DFT results

Calculations on tetragonal La2Mn2O3S2 in I4/mmm with DFT (PBEsol) yield a heat of formation of -2.21 eV per atom.

Calculations on Pd2Cd5Cu in Cmmm with DFT (r2SCAN) yield a heat of formation of -0.21 eV per atom.

Calculations on ZnCd5O6 in P31m with r²SCAN+rVV10 yield a heat of formation of -1.27 eV per atom.

With r²SCAN+D3(BJ)-ATM, we obtain for trigonal F6LiPdRb in P312 a heat of formation of -2.30 eV per atom.